DFT results

| Crystal | Space group | System | Method | DOS near E_F (about ±0.4 eV) [states/eV per atom] |
|---|---|---|---|---|
| NiInSb | F-43m, #216 | v_Sb⁰ defect, 24-atom cell | optB88-vdW | 0.428 |
| Ca8PdAu5 | I-4 | neutral Au vacancy (site 1 of 2), 28-atom cell | r²SCAN | 0.537 |
| Zr6C5 | C2/m | B substituting for C (site 1 of 3), 1 in 15 | GGA-PBEsol | 0.300 |
| Au4RhBa8 | R-3m, #166 | v_Au⁰ defect (site 1 of 2), 26-atom cell | HSE | 0.656 |
| In2Au5Pd | Pbam, #55 | v_Au⁰ defect (site 2 of 3), 32-atom cell | HSE03 | 0.298 |
| L12 Ni3Sn | Pm-3m | Be substituting for Ni, 1 in 24 | r²SCAN | 0.531 |
| InAuTi4C2 | P-6m2, #187 | Al_In defect, 1 in 4 | r2SCAN+SOC | 0.550 |
| NiCaSb2 | P4/nmm, #129 | v_Ca⁰ defect, 32-atom cell | HSE03 | 0.453 |
| Pd9HfSc2 | P4/mmm, #123 | v_Pd⁰ defect (site 1 of 4), 24-atom cell | GGA-PBEsol | 0.504 |
| IrTaHf2 | P4/mmm, #123 | v_Ir⁰ defect, 32-atom cell | mBEEF | 0.878 |
| PtTiZr2Si4 | Pm, #6 | - | optB88-vdW | 0.516 |
| NbTi3C2N2 | Pm, #6 | Ta_Nb defect (next to 4 C and 2 N), 1 in 4 | HSE | 0.281 |
| CV2 | P-3m1, #164 | Cl_C defect, 1 in 9 | r2SCAN+SOC | 0.588 |
| AlMoTa2N2 | P21/m, #11 | v_Mo⁰ defect, 24-atom cell | HISS | 0.184 |
| Cu3Nb4 | Cmmm, #65 | Ta_Nb defect (15-fold site), 1 in 16 | HSE | 0.685 |
| Mg4Zr2Ag3AuGa4 | Pm | - | vdW-DF3-opt2 | 0.448 |